Computed values

crystal	case	theory	remark	harmonic wavenumber [cm⁻¹]
AlN(0001) with 0.75 ML OH and 0.25 ML H2O on the top-layer Al atoms	band of the O-H stretch of hydrogen-bonded OH bonded to Al (one mode per cell), in-plane cell area of 1.0 nm²	PBEsol	the slab has an unscreened polarization field	3483